Computed values

| Formula | Case | Functional | Wiberg bond index of the Ta–O bond to the leaving group |
|---|---|---|---|
| the transition state in the aqueous cleavage of the Ta-O bond of TaO(OH)2-OTaO(OH)2 (a cluster model of Ta2O5) by acid hydrolysis with H3O⁺ | 4 further explicit waters, etchant at 1 mol/L, hydrolysis; at this point: Ta-O breaks | ωB97M-V/SMD//B3LYP-D4 | 0.04 |